Calculated properties

Hf4TiW [Amm2]; DFT (r2SCAN); E_f 0.11 eV atom⁻¹
AuCu6In [P-6m2]; RPA@r²SCAN; E_f -0.04 eV atom⁻¹
YAuO3 [R-3c]; MACE-MPA-0 (machine-learned potential); E_f -1.68 eV atom⁻¹
SnPAs2 [R3m]; r²SCAN+rVV10; E_f 0.18 eV atom⁻¹
CaPbCu4O6 [P21/m]; SevenNet-l3i5 (machine-learned potential); E_f -1.02 eV atom⁻¹
ThBi [P63/mmc]; DFT (PBEsol); E_f -0.50 eV atom⁻¹
Nb6Pd7 [R-3m]; DFT (PBEsol); E_f -0.19 eV atom⁻¹
C2H6Te6 [P21/c]; MS1 (remark: doubtful: it includes the strain energy of another functional's geometry); E_f 0.45 eV atom⁻¹